First-principles data

formula	space group	system	method	computed band gap [eV]
orthorhombic SnNiCuAg	Ama2, no. 40	(010) facet, 13.4-Å-thick slab	HSEsol	0.00
orthorhombic Nb<sub>3</sub>N	Pnma, no. 62	(001) facet, 8.1-Å-thick slab	HSE06	0.00
tetragonal Sc<sub>2</sub>AsSb	P4/mmm, no. 123	-	HSE06	0.00
rhombohedral IrKS<sub>2</sub>	R-3m, no. 166	-	PBEsol	1.13